At the r2SCAN with the gap of HSE06, with independent particles level, Nd₄Cd₁₅S₂₁ (neodymium cadmium sulfide) (P31m) shows a thin-film extinction coefficient (k) at λ = 193 nm of 1.32 and a thin-film refractive index (n) at λ = 193 nm of 2.47.
At the r2SCAN+rVV10 with the gap of HSE06, with independent particles level, Cs2In2TeS3 (C2/c) shows a thin-film extinction coefficient (k) at λ = 193 nm of 1.45 and a thin-film refractive index (n) at λ = 193 nm of 2.39.
According to r2SCAN with the gap of HSE06, with independent particles, BiScCl₆ (bismuth scandium chloride) (P-31c) has a thin-film extinction coefficient (k) at λ = 193 nm of 1.25 and a thin-film refractive index (n) at λ = 193 nm of 2.15.
According to r2SCAN, with independent particles, BaIr4Be4 (P42/n) has a thin-film extinction coefficient (k) at λ = 193 nm of 1.61, a thin-film refractive index (n) at λ = 193 nm of 1.61 and a film thickness required to reach an optical density of 3 at 193 nm of 67 nm.